First-principles data

DFT (PBEsol) gives the (010) surface of Lu2AlGaB8 [Amm2] (13.8 Å film) an electron work function of 4.26 eV.